Computed values

tetragonal Fe$_{5}$BGe$_{2}$ (I4/mcm), +3% biaxial strain in the (100) plane by DFT (PBEsol) => DOS near E$_{F}$ (about ±0.4 eV) 0.879 states/eV per atom, spin polarisation of the electronic states near the Fermi level -56.29 %, maximum spin magnetic moment on a single atom 2.064 μ_B, half-trace of the in-plane stress tensor (compression negative) 7.714 GPa
orthorhombic Co$_{3}$Pt$_{5}$ (Cmmm), spins alternating (100) planes by r2SCAN meta-GGA => DOS near E$_{F}$ (about ±0.4 eV) 0.776 states/eV per atom, maximum spin magnetic moment on a single atom 2.280 μ_B
D024 HfPd$_{3}$ (P6$_{3}$/mmc) by HSE06 hybrid DFT => DOS near E$_{F}$ (about ±0.4 eV) 0.124 states/eV per atom
monoclinic ordered Mn$_{8}$Sn$_{0.5}$Ge$_{0.5}$ (C2/m) by r2SCAN+rVV10 => DOS near E$_{F}$ (about ±0.4 eV) 1.085 states/eV per atom